At the HSE06 level, an Al vacancy near the interface of pseudomorphic Al0.25Ga0.75N on GaN(0001) (6.1 Å into the Al0.25Ga0.75N from interface 2, the N face, (000-1), of GaN against Al0.25Ga0.75N, at a site bonded to 4 N) (remark: one site in one model) shows a total spin moment in charge state 0 of 3 Bohr magnetons, a shortest N-N distance across the vacancy in charge state 0 of 3.43 Å and a largest atomic Hirshfeld spin population, on N, charge state 0 of 0.62 Bohr magnetons.

According to LAK on r²SCAN geometries, an O atom (bonded to 2 In and 1 Ga; 3.06 Å from the defect) at an O vacancy (charge +2; the missing O was bonded to 3 Ga; nearest metals Ga at 1.9 Å, Ga at 1.9 Å, Ga at 2.0 Å, Ga at 3.5 Å and Ga at 3.6 Å) in amorphous In-Ga oxide (In:Ga = 1:5) (remark: such values missed their lab check; a learned potential made the glass) has a ¹⁷O quadrupolar coupling constant C_Q of 5.21 MHz.

According to HSE06 on r²SCAN geometries, an O atom (bonded to 1 In and 1 Ga at 1.80 to 2.07 Å) in amorphous In-Ga oxide (In:Ga = 3:1) (defect-free, quenched sample 8) (remark: such values missed their lab check; a learned potential made the glass) has a ¹⁷O quadrupolar coupling constant C_Q of -6.10 MHz.

At the HSE06 on r²SCAN geometries level, an O atom (bonded to 2 In and 1 Ga; 3.52 Å from the defect) at an O vacancy (charge +2; the missing O was bonded to 2 Ga and 1 Zn; nearest metals Ga at 1.8 Å, Zn at 1.9 Å, Ga at 2.7 Å, Ga at 2.7 Å and Ga at 3.4 Å) in a-InGaZnO (In:Ga:Zn = 2:1:1) (remark: such values missed their lab check; a learned potential made the glass) shows a ¹⁷O quadrupolar coupling constant C_Q of -4.18 MHz.

At the r2SCAN level, one N atom replacing one O atom in a-InGaZnO4 at a reduced density of 4.75 g/cm³ (charge +1, as N bonded to an O, with O bonded to Zn at 1.98 Å, Zn at 2.01 Å, In at 2.43 Å, and N bonded to Ga at 1.96 Å, In at 2.15 Å, In at 2.15 Å) (remark: a learned potential made the glass) shows a d_O-N of 1.544 Å, an ω_max of the defect (harmonic, host fixed) of 775 cm-1, an AIM charge q(O) of that atom of -0.92 e and an AIM charge q(N) of that atom of -0.92 e.

According to PBE0-D3(BJ)/SMD//B3LYP-D4, H3PO4-assisted hydrolysis of the Si–N bond in the SiCN cluster model Si(OH)3-NHSi(CH3)3 in aqueous solution (with 3 extra explicit water molecules and 1 M etchant, via an associative route) (remark: this method missed its lab check; in ωB97M-V/SMD it lies below a neighboring minimum, so is no barrier from that side) has a relative Gibbs energy of TS2 (hydrogen transfer, 25 °C, separated reactants as zero) of 12.7 kJ/mol.

At the RPBE + harmonic transition-state theory on rescaled r²SCAN geometries and vibrations level, Br migration by the interstitial mechanism in TiAl3 in I4/mmm (at rest Br takes a site of Al and pushes that atom out, in the fastest direction, within the (001) plane) (remark: not checked against measurements; one saddle of the network is mostly a move of host atoms, with an assumed prefactor; most of the impurity would be trapped at vacancies, so a measured diffusivity would be lower) shows a common logarithm of the diffusion constant in m² s⁻¹ at 100 °C of -20.9, a common logarithm of the diffusion constant in m² s⁻¹ at 400 °C of -15.0, a common logarithm of the diffusion constant in m² s⁻¹ at 800 °C of -12.1, an activation energy for diffusion from the Arrhenius slope at 400 °C of 0.99 eV and a log₁₀ of the diffusivity prefactor in m²/s at 400 °C of -7.5.

According to RPBE//rev-vdW-DF2, the loss of the N(CH3)2 ligand from adsorbed Al(N(CH3)2)(Cp) to form surface-bound Al(Cp) and N(CH3)2 species on Al/Ru-terminated RuAl(110) (remark: this method puts whole depositions too far uphill; an adsorbate's ring lies on the surface, and has nearly left its metal) has a reaction energy E_rxn, non-interacting separate adsorbates of 0.67 eV.

At the r²SCAN on HSE06 geometries level, a pair made of a Nb substitutional on Sn and a Zn substitutional on Sn (Nb_Sn–Zn_Sn) in rutile tin dioxide (charge +1, spin 1, about C1 symmetry, nucleus: O with 2 Sn at 2.15 to 2.17 Å and 1 Zn at 2.32 Å, with the most spin) shows a quadrupolar coupling constant χ of oxygen-17 of -12.4 MHz and a ∫(ρ↑ − ρ↓) dV over the atom's Voronoi cell of 0.844 electrons.

At the DD-PBE0 on HSE06 geometries level, a pair made of a N substitutional on O and the Li interstitial (N_O–Li_i) in m-hafnium oxide (charge -1, spin 1/2, on the O site with 4 Hf at a mean 2.20 Å, about C1 symmetry, nucleus: O with 4 Hf at 2.10 to 2.27 Å, 2.22 Å from the atom with the most spin) (remark: this charge is never the stable one) shows an isotropic ¹⁷O hyperfine constant A_iso of -9.66 MHz, an electron–nuclear dipolar coupling constant T for ¹⁷O (A∥ = A_iso + 2T) of -7.80 MHz and a ∫(ρ↑ − ρ↓) dV over the atom's Voronoi cell of 0.082 electrons.

According to PBEsol, the band of the wag of H bonded to Ru and Si (2 modes per cell) at the reacting site after the step SiH3(NiPr2) → SiH3* + NiPr2* on bare Ru(0001) (1.0 nm² cell) (remark: not checked against measurements; the product may have lower forms) has an infrared intensity per cell for polarization perpendicular to the surface of 0.0 km/mol.

At the BEEF-vdW on rescaled rev-vdW-DF2 geometries level, outward migration of sulfur at the Mo(321) stepped surface (1.8 S atoms/nm², from the most stable site 2.15–4.3 Å below the surface to the most stable surface site) (remark: not checked against measurements; metastable, as a structure with a displaced host atom lies over 1 eV lower; the saddle leads to a state with a displaced host atom; not the effective barrier, as the route passes a lower minimum that would trap the atom) shows a transition-state energy relative to the initial state, excluding zero-point energy of 0.40 eV.